Within DFT (r2SCAN), an O atom (bonded to 2 In and 1 Ga; 2.70 Å from the defect) at an O vacancy holding two H (charge 0; as two H on metals; the missing O was bonded to 2 Ga and 2 Zn; nearest metals Ga at 1.8 Å, Zn at 2.1 Å, Ga at 2.7 Å, Zn at 2.7 Å and Zn at 3.6 Å) in low-density amorphous InGaZnO4 (5.24 g/cm³) (remark: not checked against measurements; a learned potential made the glass; includes a lasting rearrangement of the glass; with the core hole its sign may differ) is found to have an O 1s binding energy shift in the initial-state approximation, relative to the O mean in the pristine film of -0.18 eV and a ΔEB(O 1s, initial state) with respect to the same site in the defect-free cell of -0.15 eV.